{"compound": "amorphous SiO2", "system": "one NH3 molecule", "method": "transition-state theory on r2SCAN on r2SCAN+rVV10 geometries", "remark": "not checked against measurements; a learned potential made the glass; uncertain by an order of magnitude or more; a real film may be far more permeable; in some cells a lower path may be missing", "5-cell median of log₁₀ permeability at 200 °C in the dilute limit, with permeability in mol·m/(m²·s·Pa)": -20.9, "5-cell median of log₁₀ permeability at 400 °C in the dilute limit, with permeability in mol·m/(m²·s·Pa)": -19.3, "5-cell median of log₁₀ permeability at 900 °C in the dilute limit, with permeability in mol·m/(m²·s·Pa)": -17.5}
{"compound": "porous organosilicate glass (SiCOH) with two methyl groups to three Si (modelled as Si27C18O45H54)", "system": "one NH3 molecule", "method": "transition-state theory on rev-vdW-DF2 on r2SCAN+rVV10 geometries", "remark": "not checked against measurements; the glass is a bond-switching model; uncertain by an order of magnitude or more; a real film may be far more permeable; in some cells what the saddle joins is unconfirmed, or one of the path's saddles is unconfirmed, so the barrier may be too low, or a lower path may be missing, or the top is approximate, as no saddle converged", "5-cell median of log₁₀ permeability at 25 °C in the dilute limit, with permeability in mol·m/(m²·s·Pa)": -11.3, "5-cell median of log₁₀ permeability at 200 °C in the dilute limit, with permeability in mol·m/(m²·s·Pa)": -12.3, "5-cell median of log₁₀ permeability at 400 °C in the dilute limit, with permeability in mol·m/(m²·s·Pa)": -12.7}
{"compound": "fluorosilicate glass (SiOF) with 7 atomic percent fluorine (model composition Si₃₆F₈O₆₈)", "system": "one NO molecule", "method": "transition-state theory on PBE0-D3(BJ) on r2SCAN+rVV10 geometries", "remark": "not checked against measurements; the glass is a bond-switching model; the search can miss sites where the gas takes an electron or reacts; uncertain by an order of magnitude or more; a real film may be far more permeable; in some cells a lower path may be missing", "5-cell median of log₁₀ permeability at 25 °C in the dilute limit, with permeability in mol·m/(m²·s·Pa)": -24.1, "5-cell median of log₁₀ permeability at 200 °C in the dilute limit, with permeability in mol·m/(m²·s·Pa)": -20.8, "5-cell median of log₁₀ permeability at 400 °C in the dilute limit, with permeability in mol·m/(m²·s·Pa)": -19.0, "5-cell median of log₁₀ permeability at 900 °C in the dilute limit, with permeability in mol·m/(m²·s·Pa)": -17.1}
{"compound": "hydrogen-free a-SiOC containing 9 at.% carbon (Si₄₂C₁₀O₆₄ cell)", "system": "one NO molecule, bottleneck site of one cell, centred 1.6 Å from the nearest atom of the original gas-free glass, encircled by 6 Si, 1 C and 5 O ring atoms, nearest contact oxygen to oxygen at 2.27 Å", "method": "transition-state theory on r2SCAN+rVV10", "remark": "not checked against measurements; the glass is a bond-switching model; the search can miss sites where the gas takes an electron or reacts; uncertain by an order of magnitude or more; a real film may be far more permeable", "log10 of that cell's dilute-gas permeability in mol/(m s Pa) at 25 °C": -51.9, "log10 of that cell's dilute-gas permeability in mol/(m s Pa) at 200 °C": -38.7, "log10 of that cell's dilute-gas permeability in mol/(m s Pa) at 400 °C": -31.9, "log10 of that cell's dilute-gas permeability in mol/(m s Pa) at 900 °C": -25.0}